Simulation summary

An O atom (neighbours Ga at 1.84 Å (which has 4 O), Zn at 1.91 Å (4 O), Zn at 1.97 Å (5 O), In at 2.63 Å (4 O); H at 2.05 Å; 2.05 Å from the defect) at an O vacancy with one H 3.1 Å away (charge -1; as H on metal; the missing O was bonded to 1 In, 2 Ga and 1 Zn; the metals nearest to the vacant site are Zn at 1.6 Å, In at 2.0 Å, Ga at 2.3 Å, In at 3.2 Å and Ga at 3.4 Å) in low-density a-InGaZnO₄ (ρ = 5.24 g/cm³) was studied in LAK on r2SCAN geometries (remark: such values missed their lab check; a learned potential made the glass; it may ionize in a larger cell; metals trap two of the electrons, and in HSE06 such forms are almost never as stable as charge +1; the sign means little, as η is near 1), where its electric quadrupole coupling constant C_Q of the O-17 nucleus equals 2.84 MHz and its quadrupolar asymmetry parameter ηQ equals 0.95.
Within rev-vdW-DF2 on r2SCAN+rVV10 geometries, the reaction Mg-O + NH3 → Mg-NH2 + H-O of one molecule with one Mg-O bond in amorphous CaMgSi₂O₆ network (one 1.96 Å bond taken as typical, Mg (attacked, 4 O neighbours) and O (leaving, 1 Si, 1 Mg and 1 Ca neighbours at 104° and 127° to the bond)) (remark: barely checked against measurements; a learned potential made the glass; other bonds change too; probably about 0.2 eV too low, to judge by coupled cluster on molecules; the search is unsure in glasses with a metal; includes the molecule's move from another atom, where it may react more easily; the attacked bond doesn't fully break) is found to have an Ea (from the molecule's lowest state next to the bond) of 1.66 eV.
An O atom (of a hydroxyl; neighbours In at 2.14 Å (which has 5 O), In at 2.20 Å (6 O); H at 0.977 Å; 0.98 Å from the defect) at interstitial H (charge +1; as a hydroxyl; nearest metals In at 2.6 Å, Ga at 2.7 Å, In at 2.7 Å, In at 3.3 Å and In at 3.4 Å) in amorphous In-Ga-Zn-O (In:Ga:Zn = 10:1:1) (1 eV smearing, energy calibration from the experimental ZnO peak position) was studied in LAK with a full core hole on r2SCAN geometries (remark: such values missed their lab check; a learned potential made the glass; includes a lasting rearrangement of the glass), where its leading-edge position of the O K-edge XAS at σ_abs = 0.25 Mb equals 532.92 eV, its O K-edge XAS centroid (528–548 eV) equals 538.91 eV, its energy of the 1st of 3 peaks in the oxygen K-edge X-ray absorption spectrum equals 536.5 eV, its O K-edge photoabsorption peak location (no. 2 of 3) equals 538.9 eV and its photon energy at the 3rd of 3 O K-edge absorption maxima equals 545.7 eV.
The band of the antisymmetric deformation of CH3 bonded to N (mixed with the umbrella of CH3 bonded to N; the higher in wavenumber of 2 such; 2 modes per cell) at the reacting site after the step SiMe3* → SiMe2* + Me* (earlier: SiMe3(NMe2) dissociates at its bond to NMe2) on bare ruthenium (0001) substrate (A_cell = 1.0 nm²) was studied in rev-vdW-DF2 (remark: such values missed their lab check in r2SCAN+rVV10; the product may have lower forms), where its intensity-weighted average harmonic wavenumber equals 1439 cm⁻¹.
Those unreacted Si-H bonds that were held in place (8 per cell) around the step SiH2Cl2(g) → SiHCl2* + H* (at two bonded surface atoms (bare Si and bare Si)) on otherwise H-terminated Si(110) (A_cell = 1.3 nm²) was studied in finite-field PBEsol (remark: not checked against measurements; each bond is taken as a local mode), where its pre-reaction IR intensity summed over their stretching modes, with the field perpendicular to the surface equals 57 km/mol.
3C-SiC (F-43m) at a substitutional Mg doping level of 7.6×10²⁰/cm³ (1.56% of Si sites) (periodic dopants in the neutral charge state, lattice vectors of the r2SCAN-relaxed undoped host, spin-orbit effects omitted) was studied in TASK on r2SCAN geometries (remark: not checked against measurements), where its ΔE_CBM (doped minus undoped, host cores aligned) equals 0.057 eV, its unfolded spectral weight of the conduction band minimum equals 99 %, its Mg character of the CBM equals 0.3 % and its CBM exchange splitting ΔEex (minority − majority) equals 0.002 eV.
Within one-shot HSE06 on r2SCAN+rVV10 orbitals and geometries, a free-standing (001) film of 6 cation layers cut from monoclinic (P21/c) Hf0.5Zr0.5O2 (Hf and Zr in alternate planes, 2×1 cell, bare, doped with 2 Nd for Hf and 1 O vacancy per 53 Å² cell, dopants in the second cation layer at the face with the lower vacuum level before doping) (remark: not checked against measurements; the doped film is only metastable; includes a move of the O vacancy to the surface; the k-mesh can miss a band edge; 4f levels left out) is found to have an ionisation energy at the face with the higher vacuum level before doping of 8.78 eV, an ionisation energy at the face with the lower vacuum level before doping of 6.95 eV, an EA at the face with the higher vacuum level prior to doping of 3.92 eV, an EA of the face with the lower vacuum level before doping of 2.09 eV and a calculated band gap Eg (counting any surface states) of 4.86 eV.
wurtzite GaN with Mg on 16.7% of the cation sites and Hf on 16.7% of the cation sites ((0001) film at 0% biaxial strain, one quasi-random Ga32Mg8Hf8N48 cell) was studied in r2SCAN+rVV10 (remark: not checked against measurements), where its a equals 3.278 Å and its unit-cell edge c equals 5.208 Å.